Formula; Space group; Case; Method; Remark; Result
ilmenite NiTiO3; R-3; (0001) surface, 4.5 Å film; DFT-PBEsol; not the ground state; work function 2.20 eV
gallium aluminum phosphide (GaAl4P5); R3m, #160; (11-20) facet, film thickness 3.9 Å; DFT-HSE06; -; calculated band gap 2.96 eV
GeSi9; R3m, #160; neutral antisite Si on the Ge sublattice (Si_Ge), 40-atom cell, Ge-rich growth conditions; MS2; doubtful: it includes the strain energy of another functional's geometry; formation energy -0.07 eV
Ta2Nb2V2C5N; Pm, #6; -; PET-OMat-S (machine-learned potential); -; bulk modulus 250 GPa
W-Mo compound WMo; Imma, #74; (001) facet, film thickness 18.0 Å; DFT-PBE; -; surface energy 3.02 J/m²
half-Heusler MnPtSb; -; (110) facet, film thickness 4.3 Å; DFT-PBEsol; -; magnetic moment 1.37 μB per atom
Li5Sn2; R-3m; (0001) surface, 6.6 Å film; DFT-r2SCAN; -; density of states within about 0.2 eV of the Fermi level 0.400 states/eV per atom
Rb2SnClI5; I4mm, #107; -; AM05; -; electron effective mass 0.27 electron masses